First-principles data

Crystal, System, Functional, Remark, Energy barrier to migrate 10 Å from the most stable site [eV]
interstitial Y in OSG (SiCOH) (a quarter of bridging linkages CH2), "q = +1 e, averaged over the simulation cells", PBEsol on r²SCAN geometries, not checked against measurements; the glass is a bond-switching model; a lower path may be missing, 2.93